Simulation summary

Compound, Symmetry, Method, Remark, CBM effective mass [m0]
TeSePtS6, Cm, HLE17, -, 0.84
HgCd5Se3Te3, No. 156, TASK, -, 0.12
InSc5N6, No. 164, LAK, -, 0.42
Zn2Hg3S5, No. 44, AM05, doubtful: the gap is so narrow that the bands may be inverted, 0.05